native cobalt oxide, modelled as wurtzite CoO(0001) with 5.7 bridging OH/nm², reaction Mo(NMe2)4 → Mo(NMe2)3* + NMe2* (with further changes of bonds; Mo(NMe2)4 = tetrakis(dimethylamido)molybdenum), A = 1.40 nm², P = 10 Pa
functional: transition-state theory on HSE06-D3(BJ)//r2SCAN+rVV10
remark: r2SCAN+rVV10 missed its lab check on sticking probabilities; an electron probably moves on adsorption; includes a rearrangement of the surface; other bonds change too; the product can fall back, so it assumes a further step that takes 1 s; with estimated vibrations
log10 of the net rate per site in s⁻¹ at 150 °C, ignoring competing reactions: -0.2
log10 of the net rate per site in s⁻¹ at 250 °C, ignoring competing reactions: -3.4
log10 of the net rate per site in s⁻¹ at 350 °C, ignoring competing reactions: -5.7
log10 of the net rate per site in s⁻¹ at 450 °C, ignoring competing reactions: -7.4

(Zn, Ti)-codoped w-Al0.67Sc0.33N with Zn on 2.08% and Ti on 2.08% of cation sites, fully relaxed, single Al30Sc16TiZnN48 SQS
functional: DFT-HSE06
low-frequency dielectric constant for E ⊥ c, clamped cell: 9.44
static dielectric constant along c at fixed strain: 13.48

AlCl3 adsorbed on GaN(10-10) with one OH on each top Ga and one H on each top N, adsorbed as the whole molecule, 1.01 per square nanometre
functional: RPBE-D3//r2SCAN+rVV10
remark: not checked against measurements; at best metastable, as a reacted form is lower in r2SCAN+rVV10
adsorption energy with respect to 1/2 Al2Cl6(g): -1.46 eV

amorphous HfO2 with 6.7 OH per 100 Å² of surface, reaction O-H* + Hf(MeCp)2Me2 → O-Hf(MeCp)Me2* + MeCpH (Hf(MeCp)2Me2 = dimethylbis(methylcyclopentadienyl)hafnium) at a full inhibitor layer of aniline (bound by aniline + OH* → C6H6N* + H2O; 4.2 per nm²), A = 1.19 nm², P = 10 Pa
functional: transition-state theory on ωB97M-V//r2SCAN+rVV10
remark: not checked against measurements; crowded by its periodic images; from a constrained structure, not a true saddle; one patch of a glass that a learned potential made; the final products' energy is unknown; with estimated vibrations
log10 of the net rate per site in s⁻¹ at 150 °C, ignoring competing reactions: -73.0
log10 of the net rate per site in s⁻¹ at 250 °C, ignoring competing reactions: -59.6
log10 of the net rate per site in s⁻¹ at 350 °C, ignoring competing reactions: -50.4